Calculated properties

When a neutral Cu interstitial in BaTiP2S8 (P-3) (36-atom cell) is calculated with rev-vdW-DF2, the calculated largest gap near E_F is 0.701 eV and the calculated ε(lowest unoccupied) − ε(highest occupied) is 0.000 eV.